{"formula": "OH adsorbed on (321)-oriented Mo precovered with ethylbenzene at 1.2 × 10¹⁴ molecules/cm²", "case": "1.67 nm² cell, PhEt: ethylbenzene", "xc": "r2SCAN+rVV10//rev-vdW-DF2", "remark": "the same calculation in rev-vdW-DF2 missed its lab check on clean surfaces; the clean surface's cell may differ in width", "change in adsorption energy from the clean surface (positive if weaker) [eV]": 0.04}
{"formula": "reaction 4 Co(s) + Si2H6(g) → 2 Co2Si(s) + 3 H2(g)", "xc": "r2SCAN+rVV10//rev-vdW-DF2", "remark": "not checked against measurements", "electronic reaction energy [eV]": -2.59, "reaction free energy with each gas at 1 bar (200 °C) [eV]": -3.53, "reaction free energy with each gas at 1 bar (300 °C) [eV]": -3.71, "reaction free energy with each gas at 1 bar (400 °C) [eV]": -3.88}
{"formula": "C on Hf's site near the interface of monoclinic HfO2(001) on amorphous SiO2", "case": "0.4 Å into the monoclinic HfO₂ layer from interface 2, 7-fold coordinated by O", "xc": "DFT-HSE06", "remark": "one site in one model; a metastable level; includes a wider rearrangement of the stack; this method missed its lab check", "vertical level above valence band of monoclinic HfO2 (charge +1 to 0) [eV]": 2.56, "relaxation energy after the vertical transition (charge +1 to 0) [eV]": 1.54, "vertical level above valence band of monoclinic HfO2 (charge 0 to +1) [eV]": 0.12, "relaxation energy after the vertical transition (charge 0 to +1) [eV]": 0.90, "mass-weighted displacement ΔQ between the charge states (+1/0) [amu^½ Å]": 3.1}
{"formula": "amorphous In-Ga-Zn oxide (In:Ga:Zn = 1:2:1)", "case": "O atom (bonded to 1 In, 1 Ga and 1 Zn; 3.09 Å from the defect) at an O vacancy holding one H (charge -1; as H on metal; the missing O was bonded to 2 In, 1 Ga and 1 Zn; nearest metals Zn at 1.9 Å, In at 2.3 Å, In at 2.3 Å, Ga at 2.5 Å and In at 3.4 Å)", "xc": "DFT-r2SCAN", "remark": "such values missed their lab check; a learned potential made the glass; it may ionize in a larger cell; metals trap two of the electrons, and in HSE06 such forms are almost never as stable as charge +1", "quadrupole coupling C_Q of ¹⁷O [MHz]": 2.75, "field-gradient asymmetry η": 0.22}
{"formula": "the reaction Pt(CH3)2(CO)2* → Pt(CH3)(CO)2* + CH3* on Si-terminated PtSi(011) (axes b < a < c) precovered with 5.7 Cl per nm²", "case": "1.58 nm² cell", "xc": "rev-vdW-DF2", "remark": "this method missed its lab check on clean surfaces' barriers; the surface itself rearranges", "activation barrier from the adsorbed reactant [eV]": 1.81}
{"formula": "missing O atom with H added, near the boundary of amorphous HfO₂ on amorphous Al₂O₃", "case": "0.1 Å into the a-Al₂O₃ from interface 1", "xc": "DFT-HSE06", "remark": "one site in one model; not checked against measurements", "binding energy (positive if bound) relative to interstitial H 4.6 Å into the amorphous Al2O3 (Fermi level at the CBM of amorphous HfO2) [eV]": 0.09}
{"formula": "gaseous RhI2", "case": "name: rhodium diiodide", "xc": "binary-encounter-Bethe (BEB) theory on Hartree-Fock orbitals with an ωB97M-V threshold", "remark": "not checked against measurements; a ground state's spin is unsure", "total electron-impact ionization cross section at 10 eV [Å²]": 0.103}
{"formula": "Rh(acac)(cod) adsorbed on Rh(111) precovered with 15.9 Zn per nm²", "case": "1.57 nm² cell, acac: acetylacetonate, cod: 1,5-cyclooctadiene", "xc": "RPBE//rev-vdW-DF2", "remark": "the same calculation in rev-vdW-DF2 missed its lab check on clean surfaces; it binds differently on the clean surface", "change in adsorption energy from the clean surface (positive if weaker) [eV]": 0.02}
{"formula": "adsorbate-free Pd(111) surface", "case": "ordered monolayer of the thiol C6H6S (R-SH → RS* + ½ H2, R = phenyl)", "xc": "r2SCAN+rVV10 on rev-vdW-DF2 geometries", "remark": "this kind of calculation missed its lab check; r2SCAN+rVV10's magnetism here may be an artefact", "packing density with the lowest energy per molecule (out of 3.81, 4.36 and 5.09) [molecules/nm²]": 3.81}
{"formula": "hydroxylated monoclinic HfO2(-111), with 2.3 terminal OH and 2.3 bridging OH per nm²", "case": "reaction O-BCl2* + H2O → O-BCl(OH)* + HCl (co-reactant's ligand exchange; following O-H* + BCl3 → O-BCl2* + HCl; the grafted B is bonded to two O of the surface), 1.31 nm² cell", "xc": "RPBE//r2SCAN+rVV10", "remark": "r2SCAN+rVV10 missed its lab check on barriers; other bonds change too; the barrier may be largely the molecule's release from another site; the reference surface relaxed to a lower form", "reverse barrier (from the adsorbed products) [eV]": 0.61}
{"formula": "4H-SiC", "sg": "P6₃mc", "case": "Pt_Si, 4H polytype, charge 0, spin 1, on the hexagonal site of Si, about Cs symmetry, nucleus: C with 3 Si at 1.85 to 1.86 Å and 1 Pt at 2.06 Å, 2.06 Å from the atom with the most spin", "xc": "PBEsol on HSE06 geometries", "remark": "the ground state is unsure", "isotropic ¹³C hyperfine coupling a [MHz]": 10.3, "axial ¹³C hyperfine coupling b (A∥ = a + 2b) [MHz]": 9.14, "net spin on the atom (in its Voronoi cell) [electrons]": 0.239}
{"formula": "Mn at the coincidence interface of Rh(111) with two sheets of graphene", "case": "one solute atom per 0.81 nm², matched at 13:16 surface cells, rotated by 13.9°, graphene strained by -1.6% and -1.6%", "xc": "RPBE+D4", "remark": "the same calculation in r2SCAN missed its lab check; an idealized interface, with no sites tried inside the graphene; its dispersion energy is unsure; its electronic state is unsure", "Rice-Wang change in the work of separation per solute atom (negative if embrittling) (solute on the graphene fracture surface) [eV]": 4.13}